| Crystal | Symmetry | Case | Functional | Result |
|---|---|---|---|---|
| HfTi3O8 | Cm | +2.4% biaxial strain in the (010) plane | PBE | calculated band gap 2.9 eV |
| YPt5 | P6/mmm | - | SevenNet-0 (machine-learned potential) | volume 19 Å³ per atom |
| Mg3ZnO4 | Cmmm | -2% biaxial strain in the (001) plane | rigid-ion Morse (force field) | lowest optical phonon at the zone centre (negative if imaginary) 176.2 cm⁻¹ |
| Pb5C4Ge | R3m, no. 160 | - | PBE | calculated band gap 0.0 eV |